Calculated properties

SnMgBa (#62); r2SCAN; quadrupole coupling size (Mg) 1.77 MHz; highest NQR line (Mg) 0.529 MHz; field gradient Vzz (Sn) 6.41 ×10²¹ V/m²; field gradient's asymmetry (Sn) 0.90
AlInSe2 (#140); r2SCAN+rVV10; quadrupole coupling size (Al) 1.33 MHz; highest NQR line (Al) 0.399 MHz; field gradient Vzz (Se) -3.96 ×10²¹ V/m²; field gradient's asymmetry (Se) 0.48
TaAlSrO5 (#15); r2SCAN; quadrupole coupling size (Al) 2.29 MHz; highest NQR line (Al) 0.618 MHz; field gradient Vzz (Ta) 12.7 ×10²¹ V/m²; field gradient's asymmetry (Ta) 0.90; quadrupole coupling size (Ta) 973 MHz; highest NQR line (Ta) 190 MHz
ZnNaRbBr4 (#11); r2SCAN+rVV10; quadrupole coupling size (Na) 1.33 MHz; highest NQR line (Na) 0.670 MHz; field gradient Vzz (Zn) -1.10 ×10²¹ V/m²; field gradient's asymmetry (Zn) 0.74; quadrupole coupling size (Zn) 3.25 MHz; highest NQR line (Zn) 0.898 MHz
SnInPd (#69); r2SCAN; quadrupole coupling size (In) 107 MHz; highest NQR line (In) 17.6 MHz; field gradient Vzz (Sn) -10.2 ×10²¹ V/m²; field gradient's asymmetry (Sn) 0.61
InPd2Mg (#123); r2SCAN; quadrupole coupling size (Pd) 26.9 MHz; highest NQR line (Pd) 7.98 MHz; field gradient Vzz (In) 3.51 ×10²¹ V/m²; field gradient's asymmetry (In) 0.00; quadrupole coupling size (In) 65.5 MHz; highest NQR line (In) 10.9 MHz
Cd2LaNaO4 (#139); r2SCAN; quadrupole coupling size (La) 19.4 MHz; highest NQR line (La) 4.15 MHz; field gradient Vzz (Cd) 0.48 ×10²¹ V/m²; field gradient's asymmetry (Cd) 0.00
Ba2CoWO6 (Fm-3m); r2SCAN+U; quadrupole coupling size (Co) 97.8 MHz; highest NQR line (Co) 20.9 MHz; field gradient Vzz (W) -0.39 ×10²¹ V/m²; field gradient's asymmetry (W) 0.23; field gradient Vzz (O) 3.15 ×10²¹ V/m²; field gradient's asymmetry (O) 0.10
Ni2GeB2O6 (#148); r2SCAN+U+rVV10; quadrupole coupling size (Ge) 13.6 MHz; highest NQR line (Ge) 2.27 MHz; field gradient Vzz (B) 2.72 ×10²¹ V/m²; field gradient's asymmetry (B) 0.00; quadrupole coupling size (B) 2.67 MHz; highest NQR line (B) 1.34 MHz
MnScB4 (#191); r2SCAN; quadrupole coupling size (Mn) 11.8 MHz; highest NQR line (Mn) 3.55 MHz; field gradient Vzz (B) 0.75 ×10²¹ V/m²; field gradient's asymmetry (B) 0.00; quadrupole coupling size (B) 0.733 MHz; highest NQR line (B) 0.366 MHz
ZrAg2Rb2Se4 (#21); r2SCAN+rVV10; quadrupole coupling size (Zr) 1.19 MHz; highest NQR line (Zr) 0.342 MHz; field gradient Vzz (Se) 11.4 ×10²¹ V/m²; field gradient's asymmetry (Se) 0.70
ScSrBS4 (#11); r2SCAN; quadrupole coupling size (Sc) 17.4 MHz; highest NQR line (Sc) 3.48 MHz; field gradient Vzz (B) 0.24 ×10²¹ V/m²; field gradient's asymmetry (B) 0.56; quadrupole coupling size (B) 0.240 MHz; highest NQR line (B) 0.126 MHz
ZnCuBa (#12); r2SCAN; quadrupole coupling size (Cu) 22.6 MHz; highest NQR line (Cu) 12.5 MHz; field gradient Vzz (Zn) 4.38 ×10²¹ V/m²; field gradient's asymmetry (Zn) 0.30; quadrupole coupling size (Zn) 12.9 MHz; highest NQR line (Zn) 3.81 MHz
AlZn2Ni9 (#123); r2SCAN; quadrupole coupling size (Al) 0.631 MHz; highest NQR line (Al) 0.189 MHz
In2CrHf6 (#189); r2SCAN; quadrupole coupling size (In) 318 MHz; highest NQR line (In) 53.0 MHz
AgCu2Pd5La2 (#127); r2SCAN; quadrupole coupling size (Cu) 42.8 MHz; highest NQR line (Cu) 21.8 MHz; field gradient Vzz (Ag) -7.23 ×10²¹ V/m²; field gradient's asymmetry (Ag) 0.00
Fe6MgLa12 (#204); r2SCAN; quadrupole coupling size (Mg) 0.835 MHz; highest NQR line (Mg) 0.247 MHz; field gradient Vzz (Fe) 3.20 ×10²¹ V/m²; field gradient's asymmetry (Fe) 0.25
monoclinic LuOF; r2SCAN; quadrupole coupling size (O) 0.482 MHz; highest NQR line (O) 0.144 MHz; field gradient Vzz (F) -2.93 ×10²¹ V/m²; field gradient's asymmetry (F) 0.93
Cu2GeS3 (#36); r2SCAN; quadrupole coupling size (Ge) 38.1 MHz; highest NQR line (Ge) 6.08 MHz
BaTi2P2O (P4/mmm); r2SCAN; quadrupole coupling size (Ti) 42.0 MHz; highest NQR line (Ti) 9.00 MHz; field gradient Vzz (P) -1.01 ×10²¹ V/m²; field gradient's asymmetry (P) 0.00; field gradient Vzz (O) -0.28 ×10²¹ V/m²; field gradient's asymmetry (O) 0.33
La3Zn2Ge (P-3m1); r2SCAN; quadrupole coupling size (Ge) 4.55 MHz; highest NQR line (Ge) 0.759 MHz
La2LiCsO4 (#63); r2SCAN; quadrupole coupling size (Li) 0.190 MHz; highest NQR line (Li) 0.096 MHz; field gradient Vzz (La) 6.53 ×10²¹ V/m²; field gradient's asymmetry (La) 0.76; quadrupole coupling size (La) 32.5 MHz; highest NQR line (La) 6.54 MHz
Ti2Pd2Cu2GaAl (P-4m2); r2SCAN; quadrupole coupling size (Cu) 1.33 MHz; highest NQR line (Cu) 0.691 MHz; field gradient Vzz (Ga) 0.38 ×10²¹ V/m²; field gradient's asymmetry (Ga) 0.00; quadrupole coupling size (Ga) 1.56 MHz; highest NQR line (Ga) 0.779 MHz
C9H9BN6O3 (#176); r2SCAN+rVV10; quadrupole coupling size (O) 6.13 MHz; highest NQR line (O) 1.81 MHz
Al4Ga3PdBa2 (#115); r2SCAN; quadrupole coupling size (Pd) 19.3 MHz; highest NQR line (Pd) 5.78 MHz
SbNSe (#14); r2SCAN+rVV10; quadrupole coupling size (N) 5.65 MHz; highest NQR line (N) 4.25 MHz; field gradient Vzz (Se) -32.2 ×10²¹ V/m²; field gradient's asymmetry (Se) 0.62
Sn2Pd2Ca (#12); r2SCAN; quadrupole coupling size (Pd) 91.6 MHz; highest NQR line (Pd) 25.3 MHz; field gradient Vzz (Sn) 14.9 ×10²¹ V/m²; field gradient's asymmetry (Sn) 0.00
NaLi6SbO6 (R-3m); r2SCAN; quadrupole coupling size (Li) 0.195 MHz; highest NQR line (Li) 0.099 MHz; field gradient Vzz (Sb) 3.12 ×10²¹ V/m²; field gradient's asymmetry (Sb) 0.00; quadrupole coupling size (Sb) 40.9 MHz; highest NQR line (Sb) 12.3 MHz
TaNS (#166); r2SCAN+rVV10; quadrupole coupling size (N) 0.361 MHz; highest NQR line (N) 0.270 MHz; field gradient Vzz (S) -2.79 ×10²¹ V/m²; field gradient's asymmetry (S) 0.00; quadrupole coupling size (S) 4.68 MHz; highest NQR line (S) 2.34 MHz
LiMg2Pt5 (I4/mmm); r2SCAN; quadrupole coupling size (Mg) 5.84 MHz; highest NQR line (Mg) 1.74 MHz
Co4AcYB4 (#123); r2SCAN; quadrupole coupling size (Co) 14.2 MHz; highest NQR line (Co) 3.03 MHz
SnCuPd (#107); r2SCAN; quadrupole coupling size (Cu) 4.65 MHz; highest NQR line (Cu) 2.33 MHz; field gradient Vzz (Sn) -13.4 ×10²¹ V/m²; field gradient's asymmetry (Sn) 0.00